First-principles data

formula	system	method	remark	BE(Zn 2p3/2) relative to E_vac of the surface prior to adsorption (single-line experimental calibration) [eV]
bare (10-10) facet of hexagonal wurtzite ZnO	surface Zn atom (bonded to 3 O, and to Cl of the adsorbate; 0.1 Å below the adsorbate-free surface's top heavy atom) beside the adsorbed product of the step TiCl3* → TiCl2* + Cl* (earlier: TiCl4 dissociates at its bond to Cl), surface coverage 0.75 nm⁻²	HSE06 ΔSCF on r2SCAN+rVV10 geometries	its lab check passed, but had no case like this; its calibration, in a metal, may not carry over; the product may have lower forms	1027.19